Calculated properties

[DFT-PBEsol] Ca4Cd4Si3Ge [I4mm]: bulk modulus K = 56 GPa
[DFT-PBEsol] LaYSe3 [Pnma]: bulk modulus K = 57 GPa
[PET-OMat-S (machine-learned potential)] Zr-Ag-Al compound Zr2AgAl2 [P4/mbm]: bulk modulus K = 100 GPa
[DFT-PBEsol] AgBiW2O8 [I-4]: bulk modulus K = 88 GPa